Simulation summary

Calculations on the reaction Si-O-H* + SiCl4 → Si-O-SiCl3* + HCl (next cycle's ligand exchange; following O-H* + SiCl4 → O-SiCl3* + HCl and then O-SiCl3* + H2O → O-SiCl2(OH)* + HCl and then O-SiCl2(OH)* + H2O → O-SiCl(OH)2* + HCl and then O-SiCl(OH)2* + H2O → O-Si(OH)3* + HCl; the grafted Si is bonded to one O of the surface) on α-cristobalite SiO2(101) with 4.9 single silanols per nm² (1.63 nm² cell) with transition-state theory on HSE06-D3(BJ)//r2SCAN+rVV10 with a CCSD(T) cluster correction (remark: r2SCAN+rVV10 missed its lab check on barriers; a higher saddle may lie on the way) yield a log10 of the rate constant of crossing the barrier in s⁻¹ (from the adsorbed state, 300 °C) of 3.5 and a log10 of the rate constant of crossing the barrier in s⁻¹ (from the adsorbed state, 400 °C) of 4.7.